Relaxed structures from a DFT study of the reaction Al-N-H* + TiCl4 → Al-N-TiCl3* + HCl (next cycle's ligand exchange; following N-H* + AlMe3 → N-AlMe2* + CH4 and then N-AlMe2* + NH3 → N-AlMe(NH2)* + CH4 and then N-AlMe(NH2)* + NH3 → N-Al(NH2)2* + CH4; the grafted Al is bonded to one N and two NH2 of the surface) on β-Si3N4(0001) with 6.0 NH2 and 6.0 NH per nm²

They can include metastable forms, forms that only their symmetry keeps from distorting, and reference structures, such as a clean host or a free molecule. Many lattices were held, and may come from another functional. Learned potentials proposed many of the starting structures, and made any amorphous part.

A slab (1 Al, 4 Cl, 48 H, 71 N, 45 Si and 1 Ti atoms), relaxed in r2SCAN+rVV10 with the first 60 atoms held:
170
Lattice="13.1581 0 0 -6.5791 11.3953 0 0 0 27.5" pbc="T T F"
H 10.907 0.976 6
H 6.859 1.361 6
H 1.971 1.461 6
H 4.328 4.775 6
H 0.28 5.159 6
H 8.55 5.26 6
H -2.251 8.573 6
H 6.859 8.958 6
H 1.971 9.058 6
H 4.546 1.866 6.36
H -0.657 2.727 6.36
H 9.268 3.005 6.359
H -2.033 5.664 6.36
H 5.922 6.525 6.36
H 2.69 6.803 6.359
H 4.546 9.463 6.36
H -0.657 10.323 6.36
H -3.89 10.602 6.359
N 8.772 0 7.197
Si 10.487 0.212 7.197
Si 7.731 1.378 7.197
Si 1.52 2.207 7.197
N -0.203 2.392 7.197
N 4.609 2.426 7.197
N 8.752 2.779 7.197
N 2.193 3.798 7.197
Si 3.908 4.011 7.197
Si 1.152 5.177 7.197
Si 8.099 6.006 7.197
N -1.97 6.225 7.197
N 6.376 6.19 7.197
N 2.173 6.577 7.197
N -4.386 7.597 7.197
Si -2.672 7.809 7.197
Si 7.731 8.975 7.197
Si 1.52 9.804 7.197
N -0.203 9.989 7.197
N 4.609 10.023 7.197
N -4.406 10.375 7.197
N 4.386 0 8.649
N 10.985 1.02 8.649
N 1.97 1.372 8.649
N 6.782 1.406 8.649
Si 5.059 1.591 8.649
Si -1.152 2.42 8.649
Si 9.251 3.586 8.649
N -2.193 3.798 8.649
N 4.406 4.818 8.649
N 0.203 5.205 8.649
N 8.549 5.171 8.649
Si -1.52 5.39 8.649
Si 5.427 6.218 8.649
Si 2.672 7.384 8.649
N 4.386 7.597 8.649
N -2.173 8.617 8.649
N 1.97 8.969 8.649
N 6.782 9.003 8.649
Si 5.059 9.188 8.649
Si -1.152 10.017 8.649
Si -3.908 11.183 8.649
N 8.77 0.001 10.124
Si 10.491 0.204 10.096
Si 7.741 1.394 10.1
Si 1.506 2.204 10.103
N -0.217 2.399 10.091
N 4.614 2.405 10.093
N 8.754 2.802 10.098
N 2.19 3.796 10.131
Si 3.91 3.993 10.1
Si 1.154 5.185 10.103
Si 8.088 6.01 10.106
N -1.965 6.215 10.093
N 6.36 6.19 10.095
N 2.184 6.583 10.09
N -4.388 7.602 10.138
Si -2.665 7.801 10.107
Si 7.733 8.989 10.1
Si 1.509 9.806 10.092
N -0.216 9.973 10.102
N 4.608 10.011 10.094
N -4.396 10.386 10.095
N 10.979 1.027 11.532
Si 5.082 1.561 11.543
Si -1.167 2.421 11.547
Si 5.411 6.2 11.548
Si 2.678 7.389 11.542
N 1.98 8.969 11.535
N 6.777 9.021 11.548
N 1.958 1.365 11.552
N 6.798 1.413 11.55
Si 9.24 3.615 11.562
N -2.197 3.81 11.647
N 4.404 4.793 11.559
N 0.209 5.235 11.558
N 8.529 5.192 11.567
Si -1.514 5.398 11.562
N -2.172 8.592 11.573
Si 5.05 9.215 11.578
Si -1.136 9.976 11.582
Si -3.897 11.191 11.556
N 4.39 7.597 11.66
N -2.173 11.366 11.657
N -0.155 2.423 12.923
N 4.555 2.413 12.914
N 8.736 2.754 12.945
N 6.407 6.196 12.932
N -2.05 6.256 12.943
N 2.197 6.508 12.935
N -4.402 10.325 12.942
Si 10.503 0.238 12.998
Si 7.721 1.383 13.018
Si 1.537 2.201 13.015
Si 3.894 3.975 13.004
Si 1.138 5.153 13.019
Si 8.101 6.008 13.043
Si -2.711 7.829 13.04
Si 7.703 8.982 12.995
Si 1.616 9.836 12.98
N -0.097 9.967 12.966
N 4.546 10.054 12.961
N 8.789 0.034 13.161
N 2.188 3.793 13.157
N 8.726 7.615 13.208
H 4.145 1.785 13.607
H 9.504 2.686 13.617
H -0.485 3.107 13.608
H -2.439 5.617 13.638
H 2.998 6.375 13.551
H -3.628 10.233 13.606
H -0.43 10.665 13.638
H 5.939 6.659 13.703
H 2.067 7.988 14.321
N 10.916 1.192 14.377
N 6.717 1.277 14.415
N 2.112 1.396 14.424
N 0.139 5.091 14.418
N -2.281 8.745 14.432
N 2.337 8.976 14.366
N 6.634 9.212 14.415
H 11.885 1.436 14.525
N 4.358 4.756 14.469
N 8.64 5.204 14.462
H -0.527 5.841 14.55
H 1.909 0.42 14.575
H 6.025 1.999 14.556
H 8.371 4.241 14.606
H -1.303 8.935 14.597
Al 4.472 9.124 14.574
H 6.666 10.223 14.562
H 5.352 4.816 14.658
H 10.47 0.915 15.241
H 7.203 1.071 15.278
H 2.099 1.927 15.284
H 3.886 4.394 15.291
H 0.629 4.898 15.283
H 8.606 5.739 15.321
H 4.038 6.644 15.255
H -2.753 8.483 15.289
H 7.05 8.809 15.265
H 1.951 9.299 15.255
N 4.642 7.446 15.407
H 5.575 7.048 15.466
N 4.422 9.942 16.295
H 3.588 10.42 16.622
H 5.207 10.499 16.62
Cl 2.184 7.971 17.284
Cl 6.86 8.26 17.389
Ti 4.489 8.063 17.518
Cl 4.644 5.88 18.098
Cl 4.42 9.276 19.394

A slab (1 Al, 4 Cl, 48 H, 71 N, 45 Si and 1 Ti atoms), relaxed in r2SCAN+rVV10 with the first 60 atoms held:
170
Lattice="13.1581 0 0 -6.5791 11.3953 0 0 0 27.5" pbc="T T F"
H 10.907 0.976 6
H 6.859 1.361 6
H 1.971 1.461 6
H 4.328 4.775 6
H 0.28 5.159 6
H 8.55 5.26 6
H -2.251 8.573 6
H 6.859 8.958 6
H 1.971 9.058 6
H 4.546 1.866 6.36
H -0.657 2.727 6.36
H 9.268 3.005 6.359
H -2.033 5.664 6.36
H 5.922 6.525 6.36
H 2.69 6.803 6.359
H 4.546 9.463 6.36
H -0.657 10.323 6.36
H -3.89 10.602 6.359
N 8.772 0 7.197
Si 10.487 0.212 7.197
Si 7.731 1.378 7.197
Si 1.52 2.207 7.197
N -0.203 2.392 7.197
N 4.609 2.426 7.197
N 8.752 2.779 7.197
N 2.193 3.798 7.197
Si 3.908 4.011 7.197
Si 1.152 5.177 7.197
Si 8.099 6.006 7.197
N -1.97 6.225 7.197
N 6.376 6.19 7.197
N 2.173 6.577 7.197
N -4.386 7.597 7.197
Si -2.672 7.809 7.197
Si 7.731 8.975 7.197
Si 1.52 9.804 7.197
N -0.203 9.989 7.197
N 4.609 10.023 7.197
N -4.406 10.375 7.197
N 4.386 0 8.649
N 10.985 1.02 8.649
N 1.97 1.372 8.649
N 6.782 1.406 8.649
Si 5.059 1.591 8.649
Si -1.152 2.42 8.649
Si 9.251 3.586 8.649
N -2.193 3.798 8.649
N 4.406 4.818 8.649
N 0.203 5.205 8.649
N 8.549 5.171 8.649
Si -1.52 5.39 8.649
Si 5.427 6.218 8.649
Si 2.672 7.384 8.649
N 4.386 7.597 8.649
N -2.173 8.617 8.649
N 1.97 8.969 8.649
N 6.782 9.003 8.649
Si 5.059 9.188 8.649
Si -1.152 10.017 8.649
Si -3.908 11.183 8.649
N 8.77 0.001 10.118
Si 10.49 0.204 10.099
Si 7.744 1.393 10.098
Si 1.5 2.204 10.101
N -0.22 2.392 10.095
N 4.618 2.415 10.093
N 8.754 2.8 10.096
N 2.19 3.795 10.128
Si 3.907 3.997 10.088
Si 1.151 5.186 10.102
Si 8.088 6.005 10.108
N -1.968 6.213 10.091
N 6.359 6.185 10.098
N 2.184 6.583 10.103
N 8.769 7.6 10.132
Si -2.667 7.799 10.104
Si 7.734 8.986 10.101
Si 1.513 9.804 10.103
N -0.214 9.973 10.097
N 4.612 10.013 10.095
N -4.397 10.386 10.09
N 10.975 1.017 11.54
Si 5.093 1.567 11.536
N 0.198 5.201 11.544
Si -3.886 11.199 11.537
N 1.956 1.367 11.552
N 6.803 1.423 11.551
Si -1.176 2.411 11.552
Si 9.236 3.61 11.564
N 10.956 3.801 11.644
N 4.395 4.807 11.555
N 8.529 5.187 11.567
Si -1.522 5.387 11.555
Si 5.421 6.216 11.56
Si 2.675 7.398 11.56
N 4.39 7.6 11.635
N -2.175 8.593 11.564
N 1.979 8.978 11.557
N 6.787 9.026 11.559
Si 5.054 9.212 11.577
Si -1.143 9.98 11.568
N -2.168 11.381 11.634
N -0.173 2.403 12.937
N 4.551 2.421 12.917
N 8.738 2.746 12.948
Si 3.833 3.953 12.925
N -2.05 6.248 12.934
N 2.145 6.515 12.93
N -4.351 10.331 12.924
Si 10.499 0.216 13.007
Si 7.734 1.368 13.015
Si 1.513 2.185 13.015
Si 1.101 5.158 13.02
Si 8.093 6.003 13.045
N 6.398 6.186 12.954
Si -2.705 7.82 13.031
Si 7.746 9.001 12.987
Si 1.577 9.82 13.015
N -0.128 9.979 12.951
N 4.573 10.047 12.969
N 8.787 0.017 13.141
N 2.159 3.789 13.146
N 8.731 7.612 13.185
H 4.102 1.785 13.581
H 9.498 2.693 13.63
H -0.497 3.09 13.624
H -2.463 5.616 13.624
H -3.566 10.216 13.572
H -0.47 10.652 13.64
H 5.973 6.722 13.744
H 2.454 6.846 13.835
N 10.907 1.138 14.41
N 6.727 1.254 14.414
N 2.128 1.399 14.42
N 0.11 5.062 14.415
N -2.284 8.732 14.43
H 2.008 0.403 14.526
H 6.036 1.977 14.546
N 4.411 4.564 14.549
H 5.287 5.101 14.521
N 8.659 5.209 14.46
H -0.584 5.791 14.519
H 4.088 6.865 14.478
N 2.201 9.097 14.488
N 6.785 9.327 14.459
H 11.874 1.385 14.565
H 8.369 4.252 14.606
H -1.305 8.912 14.604
Al 4.791 9.159 14.569
H 6.96 10.313 14.658
N 4.825 7.369 14.946
H 1.819 8.231 14.863
H 4.604 3.76 15.147
H 3.725 5.124 15.104
H 2.086 9.787 15.227
H 10.469 0.834 15.27
H 7.223 1.08 15.28
H 2.009 1.889 15.297
H 0.644 4.98 15.275
H 8.54 5.748 15.313
H -2.758 8.448 15.279
H 7.149 8.806 15.273
Cl 2.51 6.35 16.399
N 4.602 9.619 16.364
H 3.72 9.827 16.818
Ti 4.837 7.329 16.876
H 5.315 10.097 16.904
Cl 7.083 7.967 17.246
Cl 5.527 5.167 17.334
Cl 3.911 7.985 18.848

A slab (1 Al, 4 Cl, 48 H, 71 N, 45 Si and 1 Ti atoms), relaxed in r2SCAN+rVV10 with the first 60 atoms held:
170
Lattice="13.1581 0 0 -6.5791 11.3953 0 0 0 27.5" pbc="T T F"
H 10.907 0.976 6
H 6.859 1.361 6
H 1.971 1.461 6
H 4.328 4.775 6
H 0.28 5.159 6
H 8.55 5.26 6
H -2.251 8.573 6
H 6.859 8.958 6
H 1.971 9.058 6
H 4.546 1.866 6.36
H -0.657 2.727 6.36
H 9.268 3.005 6.359
H -2.033 5.664 6.36
H 5.922 6.525 6.36
H 2.69 6.803 6.359
H 4.546 9.463 6.36
H -0.657 10.323 6.36
H -3.89 10.602 6.359
N 8.772 0 7.197
Si 10.487 0.212 7.197
Si 7.731 1.378 7.197
Si 1.52 2.207 7.197
N -0.203 2.392 7.197
N 4.609 2.426 7.197
N 8.752 2.779 7.197
N 2.193 3.798 7.197
Si 3.908 4.011 7.197
Si 1.152 5.177 7.197
Si 8.099 6.006 7.197
N -1.97 6.225 7.197
N 6.376 6.19 7.197
N 2.173 6.577 7.197
N -4.386 7.597 7.197
Si -2.672 7.809 7.197
Si 7.731 8.975 7.197
Si 1.52 9.804 7.197
N -0.203 9.989 7.197
N 4.609 10.023 7.197
N -4.406 10.375 7.197
N 4.386 0 8.649
N 10.985 1.02 8.649
N 1.97 1.372 8.649
N 6.782 1.406 8.649
Si 5.059 1.591 8.649
Si -1.152 2.42 8.649
Si 9.251 3.586 8.649
N -2.193 3.798 8.649
N 4.406 4.818 8.649
N 0.203 5.205 8.649
N 8.549 5.171 8.649
Si -1.52 5.39 8.649
Si 5.427 6.218 8.649
Si 2.672 7.384 8.649
N 4.386 7.597 8.649
N -2.173 8.617 8.649
N 1.97 8.969 8.649
N 6.782 9.003 8.649
Si 5.059 9.188 8.649
Si -1.152 10.017 8.649
Si -3.908 11.183 8.649
N 8.77 0.001 10.118
Si 10.49 0.204 10.098
Si 7.744 1.393 10.098
Si 1.5 2.204 10.1
N -0.22 2.393 10.094
N 4.618 2.414 10.094
N 8.754 2.8 10.097
N 2.191 3.795 10.129
Si 3.907 3.997 10.088
Si 1.15 5.185 10.102
Si 8.088 6.005 10.108
N -1.968 6.213 10.091
N 6.359 6.185 10.098
N 2.183 6.582 10.102
N 8.769 7.599 10.132
Si -2.667 7.799 10.104
Si 7.734 8.986 10.101
Si 1.513 9.804 10.102
N -0.214 9.973 10.097
N 4.612 10.013 10.094
N -4.396 10.386 10.09
N 10.974 1.02 11.538
Si 5.093 1.566 11.537
N 0.197 5.2 11.545
Si -3.885 11.198 11.538
N 1.958 1.367 11.551
N 6.803 1.421 11.551
Si -1.176 2.412 11.552
Si 9.234 3.61 11.566
N 10.954 3.801 11.647
N 4.396 4.806 11.556
N 8.527 5.187 11.568
Si -1.523 5.387 11.556
Si 5.421 6.216 11.56
Si 2.675 7.397 11.559
N 4.39 7.6 11.636
N -2.174 8.593 11.565
N 1.981 8.977 11.554
N 6.786 9.026 11.557
Si 5.054 9.212 11.575
Si -1.141 9.978 11.569
N -2.167 11.38 11.637
N -0.171 2.403 12.936
N 4.553 2.419 12.918
Si 3.836 3.952 12.926
N -2.051 6.248 12.935
N 2.144 6.514 12.928
N -4.354 10.331 12.925
Si 10.5 0.219 13.005
Si 7.732 1.367 13.016
Si 1.514 2.184 13.014
N 8.733 2.747 12.952
Si 1.101 5.156 13.02
Si 8.092 6.006 13.046
N 6.397 6.189 12.955
Si -2.707 7.821 13.031
Si 7.742 9.001 12.987
Si 1.583 9.819 13.011
N -0.124 9.973 12.952
N 4.572 10.049 12.964
N 8.788 0.018 13.14
N 2.161 3.788 13.148
N 8.73 7.614 13.186
H 4.103 1.783 13.581
H 9.493 2.694 13.634
H -0.494 3.09 13.623
H -2.467 5.617 13.623
H -3.569 10.215 13.572
H -0.463 10.652 13.637
H 5.969 6.727 13.743
H 2.462 6.837 13.833
N 10.907 1.141 14.407
N 6.722 1.235 14.411
N 2.13 1.394 14.417
N 0.11 5.06 14.414
N -2.284 8.734 14.43
H 2.003 0.399 14.521
N 4.418 4.566 14.549
H 5.279 5.126 14.512
N 8.662 5.217 14.461
H -0.588 5.786 14.514
H 4.071 6.859 14.513
N 2.225 9.098 14.483
N 6.773 9.323 14.454
H 11.875 1.388 14.559
H 6.033 1.955 14.564
H 8.372 4.261 14.614
H -1.304 8.914 14.599
Al 4.768 9.155 14.564
H 6.94 10.31 14.653
H 1.847 8.231 14.861
N 4.824 7.366 14.951
H 4.639 3.766 15.143
H 3.725 5.108 15.112
H 2.1 9.788 15.22
H 10.472 0.836 15.268
H 7.207 1.017 15.273
H 2.014 1.885 15.294
H 0.644 4.986 15.275
H 8.549 5.76 15.312
H -2.755 8.449 15.28
H 7.139 8.806 15.269
Cl 2.503 6.356 16.4
N 4.598 9.625 16.359
H 3.721 9.838 16.821
Ti 4.836 7.337 16.884
H 5.317 10.106 16.889
Cl 5.515 5.174 17.348
Cl 7.078 7.976 17.252
Cl 3.903 8 18.849

A slab (1 Al, 4 Cl, 48 H, 71 N, 45 Si and 1 Ti atoms), relaxed in r2SCAN+rVV10 with the first 60 atoms held:
170
Lattice="13.1581 0 0 -6.5791 11.3953 0 0 0 27.5" pbc="T T F"
H 10.907 0.976 6
H 6.859 1.361 6
H 1.971 1.461 6
H 4.328 4.775 6
H 0.28 5.159 6
H 8.55 5.26 6
H -2.251 8.573 6
H 6.859 8.958 6
H 1.971 9.058 6
H 4.546 1.866 6.36
H -0.657 2.727 6.36
H 9.268 3.005 6.359
H -2.033 5.664 6.36
H 5.922 6.525 6.36
H 2.69 6.803 6.359
H 4.546 9.463 6.36
H -0.657 10.323 6.36
H -3.89 10.602 6.359
N 8.772 0 7.197
Si 10.487 0.212 7.197
Si 7.731 1.378 7.197
Si 1.52 2.207 7.197
N -0.203 2.392 7.197
N 4.609 2.426 7.197
N 8.752 2.779 7.197
N 2.193 3.798 7.197
Si 3.908 4.011 7.197
Si 1.152 5.177 7.197
Si 8.099 6.006 7.197
N -1.97 6.225 7.197
N 6.376 6.19 7.197
N 2.173 6.577 7.197
N -4.386 7.597 7.197
Si -2.672 7.809 7.197
Si 7.731 8.975 7.197
Si 1.52 9.804 7.197
N -0.203 9.989 7.197
N 4.609 10.023 7.197
N -4.406 10.375 7.197
N 4.386 0 8.649
N 10.985 1.02 8.649
N 1.97 1.372 8.649
N 6.782 1.406 8.649
Si 5.059 1.591 8.649
Si -1.152 2.42 8.649
Si 9.251 3.586 8.649
N -2.193 3.798 8.649
N 4.406 4.818 8.649
N 0.203 5.205 8.649
N 8.549 5.171 8.649
Si -1.52 5.39 8.649
Si 5.427 6.218 8.649
Si 2.672 7.384 8.649
N 4.386 7.597 8.649
N -2.173 8.617 8.649
N 1.97 8.969 8.649
N 6.782 9.003 8.649
Si 5.059 9.188 8.649
Si -1.152 10.017 8.649
Si -3.908 11.183 8.649
N 8.77 0.003 10.125
Si 10.493 0.206 10.1
Si 7.74 1.395 10.101
Si 1.505 2.203 10.105
N -0.217 2.396 10.093
N 4.615 2.406 10.096
N 8.757 2.798 10.097
N 2.192 3.796 10.12
Si 3.909 3.992 10.09
Si 1.153 5.183 10.104
Si 8.091 6.008 10.106
N -1.965 6.212 10.095
N 6.363 6.194 10.095
N 2.185 6.583 10.092
N -4.387 7.601 10.133
Si -2.664 7.797 10.106
Si 7.735 8.988 10.096
Si 1.507 9.81 10.09
N -0.218 9.978 10.101
N 4.604 10.01 10.094
N -4.4 10.388 10.097
N 10.991 1.013 11.544
Si 5.077 1.556 11.546
N 4.418 4.801 11.545
Si 2.672 7.391 11.543
N 1.976 8.973 11.536
N 6.772 9.013 11.536
N 1.959 1.373 11.557
N 6.794 1.413 11.554
Si -1.159 2.416 11.559
Si 9.247 3.611 11.561
N -2.192 3.805 11.647
N 0.216 5.235 11.557
N 8.528 5.183 11.563
Si -1.506 5.395 11.566
Si 5.424 6.212 11.552
N -2.176 8.591 11.569
Si 5.048 9.208 11.573
Si -1.151 9.978 11.574
Si -3.915 11.193 11.564
N 4.385 7.595 11.658
N -2.187 11.367 11.659
N -0.149 2.425 12.935
N 4.559 2.407 12.93
N 8.742 2.745 12.944
Si 3.887 3.961 12.944
N 6.412 6.201 12.942
N -2.036 6.257 12.943
N 2.174 6.533 12.94
N -4.439 10.327 12.947
Si 10.506 0.221 13.008
Si 7.723 1.378 13.019
Si 1.542 2.208 13.03
Si 1.133 5.161 13.033
Si 8.109 5.995 13.043
Si -2.705 7.824 13.038
Si 7.701 8.956 12.977
Si 1.588 9.844 12.967
N -0.117 9.975 12.957
N 4.526 10.023 12.969
N 2.204 3.81 13.109
N 8.79 0.028 13.157
N 8.735 7.603 13.19
H 4.068 1.79 13.588
H 9.509 2.679 13.618
H -0.469 3.115 13.622
H -3.683 10.264 13.634
H -0.446 10.672 13.631
H -2.408 5.623 13.652
H 2.895 6.567 13.655
H 5.98 6.663 13.74
N 6.724 1.248 14.418
N 10.923 1.154 14.396
N 2.156 1.465 14.446
N 0.164 5.049 14.43
N -2.291 8.747 14.43
N 2.243 9.028 14.424
N 6.616 9.086 14.394
H 11.885 1.428 14.54
H 5.953 1.889 14.536
N 4.531 4.613 14.496
N 8.663 5.188 14.451
H 1.871 8.081 14.507
Al 4.403 9.031 14.532
H 8.389 4.223 14.577
H 4.61 5.646 14.643
H -0.503 5.781 14.626
H -1.315 8.946 14.6
H 6.593 10.091 14.584
H 1.902 0.524 14.701
H 5.468 4.258 14.682
H 7.109 8.701 15.207
H 1.907 9.544 15.237
H 10.482 0.878 15.263
H 7.207 1.097 15.293
H 2.202 2.09 15.254
H 3.857 4.318 15.306
H 0.703 4.784 15.262
H 8.546 5.703 15.316
N 4.427 7.298 15.251
H -2.765 8.481 15.284
H 3.55 6.855 15.561
N 4.593 9.738 16.278
Cl 2.483 4.189 16.575
H 5.29 10.422 16.55
H 3.761 9.947 16.821
Ti 5.175 7.643 16.969
Cl 6.176 5.613 17.19
Cl 7.141 8.712 17.539
Cl 3.576 7.609 18.475

A slab (1 Al, 4 Cl, 48 H, 71 N, 45 Si and 1 Ti atoms), relaxed in r2SCAN+rVV10 with the first 60 atoms held:
170
Lattice="13.1581 0 0 -6.5791 11.3953 0 0 0 27.5" pbc="T T F"
H 10.907 0.976 6
H 6.859 1.361 6
H 1.971 1.461 6
H 4.328 4.775 6
H 0.28 5.159 6
H 8.55 5.26 6
H -2.251 8.573 6
H 6.859 8.958 6
H 1.971 9.058 6
H 4.546 1.866 6.36
H -0.657 2.727 6.36
H 9.268 3.005 6.359
H -2.033 5.664 6.36
H 5.922 6.525 6.36
H 2.69 6.803 6.359
H 4.546 9.463 6.36
H -0.657 10.323 6.36
H -3.89 10.602 6.359
N 8.772 0 7.197
Si 10.487 0.212 7.197
Si 7.731 1.378 7.197
Si 1.52 2.207 7.197
N -0.203 2.392 7.197
N 4.609 2.426 7.197
N 8.752 2.779 7.197
N 2.193 3.798 7.197
Si 3.908 4.011 7.197
Si 1.152 5.177 7.197
Si 8.099 6.006 7.197
N -1.97 6.225 7.197
N 6.376 6.19 7.197
N 2.173 6.577 7.197
N -4.386 7.597 7.197
Si -2.672 7.809 7.197
Si 7.731 8.975 7.197
Si 1.52 9.804 7.197
N -0.203 9.989 7.197
N 4.609 10.023 7.197
N -4.406 10.375 7.197
N 4.386 0 8.649
N 10.985 1.02 8.649
N 1.97 1.372 8.649
N 6.782 1.406 8.649
Si 5.059 1.591 8.649
Si -1.152 2.42 8.649
Si 9.251 3.586 8.649
N -2.193 3.798 8.649
N 4.406 4.818 8.649
N 0.203 5.205 8.649
N 8.549 5.171 8.649
Si -1.52 5.39 8.649
Si 5.427 6.218 8.649
Si 2.672 7.384 8.649
N 4.386 7.597 8.649
N -2.173 8.617 8.649
N 1.97 8.969 8.649
N 6.782 9.003 8.649
Si 5.059 9.188 8.649
Si -1.152 10.017 8.649
Si -3.908 11.183 8.649
N 8.77 0.001 10.124
Si 10.491 0.205 10.096
Si 7.741 1.394 10.1
Si 1.506 2.204 10.103
N -0.217 2.399 10.091
N 4.614 2.405 10.094
N 8.754 2.802 10.098
N 2.19 3.796 10.13
Si 3.911 3.993 10.101
Si 1.154 5.185 10.103
Si 8.088 6.009 10.106
N -1.964 6.216 10.093
N 6.36 6.19 10.096
N 2.184 6.583 10.09
N -4.387 7.602 10.137
Si -2.665 7.802 10.107
Si 7.734 8.989 10.1
Si 1.51 9.806 10.092
N -0.216 9.972 10.101
N 4.609 10.012 10.094
N -4.395 10.386 10.095
N 10.98 1.027 11.531
Si 5.082 1.561 11.544
Si -1.167 2.422 11.547
Si 5.411 6.199 11.548
Si 2.677 7.389 11.542
N 1.98 8.969 11.535
N 6.778 9.021 11.547
N 1.959 1.365 11.553
N 6.799 1.413 11.551
Si 9.24 3.615 11.562
N -2.198 3.81 11.647
N 4.404 4.793 11.56
N 0.209 5.235 11.558
N 8.528 5.192 11.567
Si -1.514 5.398 11.562
N -2.171 8.591 11.573
Si 5.051 9.215 11.578
Si -1.135 9.975 11.582
Si -3.896 11.191 11.555
N 4.39 7.597 11.66
N -2.171 11.366 11.657
N -0.154 2.427 12.922
N 4.556 2.413 12.915
N 8.735 2.754 12.947
N 6.408 6.196 12.932
N -2.049 6.256 12.943
N 2.196 6.509 12.935
N -4.4 10.324 12.942
Si 10.504 0.238 12.997
Si 7.722 1.382 13.02
Si 1.536 2.201 13.015
Si 3.895 3.975 13.005
Si 1.139 5.154 13.019
Si 8.101 6.008 13.043
Si -2.71 7.828 13.04
Si 7.705 8.982 12.994
Si 1.618 9.835 12.98
N -0.096 9.965 12.967
N 4.547 10.055 12.96
N 8.79 0.034 13.161
N 2.188 3.793 13.159
N 8.727 7.615 13.206
H 4.148 1.786 13.61
H 9.503 2.687 13.618
H -0.485 3.111 13.606
H -2.438 5.617 13.638
H 2.997 6.378 13.553
H -3.625 10.23 13.604
H -0.429 10.662 13.639
H 5.939 6.657 13.704
H 2.065 7.993 14.339
N 10.918 1.193 14.375
N 6.719 1.268 14.418
N 2.108 1.393 14.424
N 0.138 5.091 14.417
N -2.282 8.743 14.434
N 2.34 8.979 14.37
N 6.636 9.216 14.413
H 11.888 1.437 14.518
N 4.361 4.755 14.472
N 8.642 5.206 14.462
H 1.911 0.414 14.561
H 6.03 1.992 14.569
H 8.371 4.243 14.607
H -0.524 5.844 14.55
H -1.304 8.931 14.604
Al 4.479 9.126 14.573
H 6.67 10.227 14.559
H 5.355 4.811 14.659
H 10.479 0.913 15.241
H 7.203 1.044 15.278
H 2.075 1.914 15.289
H 3.89 4.39 15.293
H 0.626 4.892 15.282
H 8.599 5.743 15.32
H 4.047 6.645 15.257
H -2.759 8.482 15.288
H 7.052 8.814 15.265
H 1.959 9.317 15.256
N 4.651 7.448 15.405
H 5.584 7.051 15.464
N 4.436 9.947 16.293
H 3.606 10.427 16.627
H 5.225 10.502 16.612
Cl 2.202 7.982 17.298
Cl 6.881 8.266 17.379
Ti 4.507 8.071 17.517
Cl 4.667 5.888 18.094
Cl 4.456 9.289 19.39
